Simulation summary

diamond cubic silicon (Fd-3m), chromium–zinc complex (Crᵢ–Zn_{Si}), q = -1, S = 5/2, approximately C_3v symmetry / HSE06 / total spin population on the Cr atoms 3.94 electrons / total spin population on the Si atoms 1.01 electrons / total spin population on the Zn atoms 0.05 electrons